r²SCAN+rVV10 run on GaN(10-10) surface with each top-layer Ga capped by one NH2 and each top-layer N by one H, gain peak (mostly the N-H stretch of hydrogen-bonded NH bonded to Ga and Hf) in the infrared difference spectrum (after less before, reacting groups only, field normal to the surface, 20 cm-1 line width) of the step N-H* + HfCl4 → N-HfCl3* + HCl, A_cell = 1.0 nm² (remark: not checked against measurements; the product may have lower forms) finished: integrated absorption intensity A gained per cell, as for one IR line of equal height = 10 km/mol
optB88-vdW//rev-vdW-DF2 run on reaction Rh(C2H4)2(Cp)* → Rh(C2H4)2* + (Cp)* on Rh(111) precovered with 1.3 (Cp) per nm², lateral cell area: 1.57 nm² (remark: the same calculation in rev-vdW-DF2 missed its lab check on clean surfaces' barriers; the path may rise further; only an estimate, as no saddle converged) finished: activation energy from the adsorbed reactant = 0.44 eV
r2SCAN run on SiGe (space group F-43m) doped with 3.7×10²⁰ cm⁻³ Be occupying 1.56% of the Ge sublattice, ordered alloy, periodically repeated neutral dopants, lattice constants fixed at the undoped r2SCAN values (remark: not checked against measurements) finished: spin-orbit-induced change in the band-filling energy E_v − E_F of the undoped host at equivalent rigid-band hole doping = 0.055 eV
r2SCAN run on Al at a Hf site in the (-111) twin boundary of the monoclinic HfO2 polymorph, replacing Hf 3.7 Å from the boundary plane, charge state of -1, 1.32 nm² of boundary per solute (remark: not checked against measurements; no finite-size charge correction; the two grains differ in potential) finished: segregation energy relative to a substitutional site in bulk HfO2 (negative = favorable segregation) = 0.01 eV